DFT results

Q: What does DFT-HSE06 give for substitutional Co on the Ga site in wurtzite gallium mononitride in P63mc (charge 0, spin 2, about Cs symmetry, nucleus: N with 1 Co at 1.94 Å and 3 Ga at 1.94 to 1.96 Å, 1.94 Å from the atom with the most spin)?
A: The ¹⁴N HFC principal value A_ii (lowest in magnitude) is 4.99 MHz, the ¹⁴N principal hyperfine coupling constant (middle by magnitude) is 5.52 MHz, the principal ¹⁴N hyperfine coupling constant of largest magnitude is 10.0 MHz and the core polarisation term of the ¹⁴N isotropic HFCC is -2.40 MHz.